Calculations on GePN₃ in P2₁, monoclinic (temperature: 300, mass of: Ge, mass: 118.7) with Boltzmann equation in the hybrid HSE06, with Ge's mass set to 118.7 yield a wave-like tunneling fraction of κL at 300 K from the HSE06 Boltzmann transport equation with one element's atomic mass altered of 0.10 %, a proportion of heat-carrying phonon scattering due to 4-phonon interactions at 300 K (Peierls-Boltzmann equation, HSE06 hybrid functional, one element assigned a different mass) of 3.0 %, a median mean free path for heat conduction at 300 K from the phonon Boltzmann equation with HSE06 and a modified mass for one element of 455.1 nm, a κL along a at 300 K (HSE06 BTE, one element's mass changed) of 51.17 W/m·K, a lattice thermal conductivity along the b axis at 300 K from the Boltzmann transport equation in HSE06 with the atomic mass of one element changed of 59.15 W/m·K and a lattice thermal conductivity along the c axis at 300 K (BTE, HSE06) with the atomic mass of one element altered of 46.00 W/m·K.
With Boltzmann equation in the hybrid HSE06, with Zn's mass set to 24.3, we obtain for ZnTiNb₂O₈ in C2/c, monoclinic (temperature: 300, grain: 20, mass of: Zn, mass: 24.3) a wave-like tunneling fraction of κL at 300 K from the HSE06 Boltzmann transport equation with one element's atomic mass altered of 18.57 %, a proportion of heat-carrying phonon scattering due to 4-phonon interactions at 300 K (Peierls-Boltzmann equation, HSE06 hybrid functional, one element assigned a different mass) of 7.1 %, a median mean free path for heat conduction at 300 K from the phonon Boltzmann equation with HSE06 and a modified mass for one element of 22.8 nm, a κL along a at 300 K (HSE06 BTE, one element's mass changed) of 4.27 W/m·K, a lattice thermal conductivity along the b axis at 300 K from the Boltzmann transport equation in HSE06 with the atomic mass of one element changed of 2.77 W/m·K and a lattice thermal conductivity along the c axis at 300 K (BTE, HSE06) with the atomic mass of one element altered of 5.04 W/m·K.
Calculations on Ag2InGaO4 in P2/m (temperature: 300, mass of: Ga, mass: 114.8) with Boltzmann equation in the hybrid HSE06, with Ga's mass set to 114.8 yield a wave-like tunneling fraction of κL at 300 K from the HSE06 Boltzmann transport equation with one element's atomic mass altered of 1.88 %, a proportion of heat-carrying phonon scattering due to 4-phonon interactions at 300 K (Peierls-Boltzmann equation, HSE06 hybrid functional, one element assigned a different mass) of 15.4 %, a median mean free path for heat conduction at 300 K from the phonon Boltzmann equation with HSE06 and a modified mass for one element of 96.3 nm, a κL along a at 300 K (HSE06 BTE, one element's mass changed) of 9.92 W/m·K, a lattice thermal conductivity along the b axis at 300 K from the Boltzmann transport equation in HSE06 with the atomic mass of one element changed of 8.70 W/m·K and a lattice thermal conductivity along the c axis at 300 K (BTE, HSE06) with the atomic mass of one element altered of 20.49 W/m·K.
With Boltzmann equation in the hybrid HSE06, with Cs's mass set to 300, we obtain for Cs2ZnSnTe4 in I-42m (temperature: 300, grain: 20, mass of: Cs, mass: 300.0) a wave-like tunneling fraction of κL at 300 K from the HSE06 Boltzmann transport equation with one element's atomic mass altered of 7.59 %, a proportion of heat-carrying phonon scattering due to 4-phonon interactions at 300 K (Peierls-Boltzmann equation, HSE06 hybrid functional, one element assigned a different mass) of 17.3 %, a median mean free path for heat conduction at 300 K from the phonon Boltzmann equation with HSE06 and a modified mass for one element of 6.3 nm, a κL along a at 300 K (HSE06 BTE, one element's mass changed) of 0.32 W/m·K, a lattice thermal conductivity along the b axis at 300 K from the Boltzmann transport equation in HSE06 with the atomic mass of one element changed of 0.32 W/m·K and a lattice thermal conductivity along the c axis at 300 K (BTE, HSE06) with the atomic mass of one element altered of 1.33 W/m·K.
Calculations on chalcopyrite zinc silicon arsenide in I4̄2d, tetragonal (temperature: 300, mass of: Si, mass: 65.4) with Boltzmann equation in the hybrid HSE06, with Si's mass set to 65.4 yield a wave-like tunneling fraction of κL at 300 K from the HSE06 Boltzmann transport equation with one element's atomic mass altered of 0.91 %, a proportion of heat-carrying phonon scattering due to 4-phonon interactions at 300 K (Peierls-Boltzmann equation, HSE06 hybrid functional, one element assigned a different mass) of 8.2 %, a median mean free path for heat conduction at 300 K from the phonon Boltzmann equation with HSE06 and a modified mass for one element of 267.3 nm, a κL along a at 300 K (HSE06 BTE, one element's mass changed) of 20.36 W/m·K, a lattice thermal conductivity along the b axis at 300 K from the Boltzmann transport equation in HSE06 with the atomic mass of one element changed of 20.36 W/m·K and a lattice thermal conductivity along the c axis at 300 K (BTE, HSE06) with the atomic mass of one element altered of 21.66 W/m·K.
With Boltzmann equation in the hybrid HSE06, with S's mass set to 127.6, we obtain for MgBeS2 in I-42d (temperature: 300, grain: 20, mass of: S, mass: 127.6) a wave-like tunneling fraction of κL at 300 K from the HSE06 Boltzmann transport equation with one element's atomic mass altered of 0.75 %, a proportion of heat-carrying phonon scattering due to 4-phonon interactions at 300 K (Peierls-Boltzmann equation, HSE06 hybrid functional, one element assigned a different mass) of 7.6 %, a median mean free path for heat conduction at 300 K from the phonon Boltzmann equation with HSE06 and a modified mass for one element of 94.7 nm, a κL along a at 300 K (HSE06 BTE, one element's mass changed) of 23.53 W/m·K, a lattice thermal conductivity along the b axis at 300 K from the Boltzmann transport equation in HSE06 with the atomic mass of one element changed of 23.53 W/m·K and a lattice thermal conductivity along the c axis at 300 K (BTE, HSE06) with the atomic mass of one element altered of 19.33 W/m·K.
Calculations on HgBeS₂ in I4̄2d, tetragonal (temperature: 300, mass of: Hg, mass: 32.0) with Boltzmann equation in the hybrid HSE06, with Hg's mass set to 32 yield a wave-like tunneling fraction of κL at 300 K from the HSE06 Boltzmann transport equation with one element's atomic mass altered of 3.93 %, a proportion of heat-carrying phonon scattering due to 4-phonon interactions at 300 K (Peierls-Boltzmann equation, HSE06 hybrid functional, one element assigned a different mass) of 17.3 %, a median mean free path for heat conduction at 300 K from the phonon Boltzmann equation with HSE06 and a modified mass for one element of 98.1 nm, a κL along a at 300 K (HSE06 BTE, one element's mass changed) of 6.69 W/m·K, a lattice thermal conductivity along the b axis at 300 K from the Boltzmann transport equation in HSE06 with the atomic mass of one element changed of 6.69 W/m·K and a lattice thermal conductivity along the c axis at 300 K (BTE, HSE06) with the atomic mass of one element altered of 5.71 W/m·K.
With Boltzmann equation in the hybrid HSE06, with Mg's mass set to 72.6, we obtain for MgSc2Te4 in C2/m (temperature: 300, mass of: Mg, mass: 72.6) a wave-like tunneling fraction of κL at 300 K from the HSE06 Boltzmann transport equation with one element's atomic mass altered of 5.06 %, a proportion of heat-carrying phonon scattering due to 4-phonon interactions at 300 K (Peierls-Boltzmann equation, HSE06 hybrid functional, one element assigned a different mass) of 7.2 %, a median mean free path for heat conduction at 300 K from the phonon Boltzmann equation with HSE06 and a modified mass for one element of 17.2 nm, a κL along a at 300 K (HSE06 BTE, one element's mass changed) of 1.82 W/m·K, a lattice thermal conductivity along the b axis at 300 K from the Boltzmann transport equation in HSE06 with the atomic mass of one element changed of 2.88 W/m·K and a lattice thermal conductivity along the c axis at 300 K (BTE, HSE06) with the atomic mass of one element altered of 2.13 W/m·K.
Calculations on ZnSe (zinc selenide) in P6₃mc, hexagonal (temperature: 300, mass of: Se, mass: 32.1) with Boltzmann equation in the hybrid HSE06, with Se's mass set to 32.1 yield a wave-like tunneling fraction of κL at 300 K from the HSE06 Boltzmann transport equation with one element's atomic mass altered of 1.26 %, a proportion of heat-carrying phonon scattering due to 4-phonon interactions at 300 K (Peierls-Boltzmann equation, HSE06 hybrid functional, one element assigned a different mass) of 23.9 %, a median mean free path for heat conduction at 300 K from the phonon Boltzmann equation with HSE06 and a modified mass for one element of 325.8 nm, a κL along a at 300 K (HSE06 BTE, one element's mass changed) of 26.27 W/m·K, a lattice thermal conductivity along the b axis at 300 K from the Boltzmann transport equation in HSE06 with the atomic mass of one element changed of 26.27 W/m·K and a lattice thermal conductivity along the c axis at 300 K (BTE, HSE06) with the atomic mass of one element altered of 20.08 W/m·K.
With Boltzmann equation in the hybrid HSE06, with Ga's mass set to 27, we obtain for Ga2Al4O9 in C2/m (temperature: 300, mass of: Ga, mass: 27.0) a wave-like tunneling fraction of κL at 300 K from the HSE06 Boltzmann transport equation with one element's atomic mass altered of 4.79 %, a proportion of heat-carrying phonon scattering due to 4-phonon interactions at 300 K (Peierls-Boltzmann equation, HSE06 hybrid functional, one element assigned a different mass) of 3.4 %, a median mean free path for heat conduction at 300 K from the phonon Boltzmann equation with HSE06 and a modified mass for one element of 72.4 nm, a κL along a at 300 K (HSE06 BTE, one element's mass changed) of 21.43 W/m·K, a lattice thermal conductivity along the b axis at 300 K from the Boltzmann transport equation in HSE06 with the atomic mass of one element changed of 30.39 W/m·K and a lattice thermal conductivity along the c axis at 300 K (BTE, HSE06) with the atomic mass of one element altered of 24.66 W/m·K.
With Boltzmann equation in the hybrid HSE06, with Cd's mass set to 200.6, we obtain for AgCd2AlS4 in I-42m (temperature: 300, grain: 20, mass of: Cd, mass: 200.6) a wave-like tunneling fraction of κL at 300 K from the HSE06 Boltzmann transport equation with one element's atomic mass altered of 2.76 %, a proportion of heat-carrying phonon scattering due to 4-phonon interactions at 300 K (Peierls-Boltzmann equation, HSE06 hybrid functional, one element assigned a different mass) of 24.0 %, a median mean free path for heat conduction at 300 K from the phonon Boltzmann equation with HSE06 and a modified mass for one element of 111.5 nm, a κL along a at 300 K (HSE06 BTE, one element's mass changed) of 3.03 W/m·K, a lattice thermal conductivity along the b axis at 300 K from the Boltzmann transport equation in HSE06 with the atomic mass of one element changed of 3.03 W/m·K and a lattice thermal conductivity along the c axis at 300 K (BTE, HSE06) with the atomic mass of one element altered of 2.76 W/m·K.
With Boltzmann equation in the hybrid HSE06, with Cu's mass set to 107.9, we obtain for CuIn2AsTe2 in I-4m2 (temperature: 300, mass of: Cu, mass: 107.9) a wave-like tunneling fraction of κL at 300 K from the HSE06 Boltzmann transport equation with one element's atomic mass altered of 1.24 %, a proportion of heat-carrying phonon scattering due to 4-phonon interactions at 300 K (Peierls-Boltzmann equation, HSE06 hybrid functional, one element assigned a different mass) of 14.0 %, a median mean free path for heat conduction at 300 K from the phonon Boltzmann equation with HSE06 and a modified mass for one element of 213.1 nm, a κL along a at 300 K (HSE06 BTE, one element's mass changed) of 7.03 W/m·K, a lattice thermal conductivity along the b axis at 300 K from the Boltzmann transport equation in HSE06 with the atomic mass of one element changed of 7.03 W/m·K and a lattice thermal conductivity along the c axis at 300 K (BTE, HSE06) with the atomic mass of one element altered of 4.71 W/m·K.